Simulation summary

revPBE+D3(BJ) run on BiSbTe₃ (space group No. 160), R3m-type order, 33% pairs of dissimilar atoms (remark: doubtful: it includes the strain energy of another functional's geometry) finished: energy relative to the P21/m ordering = 1.321 meV/atom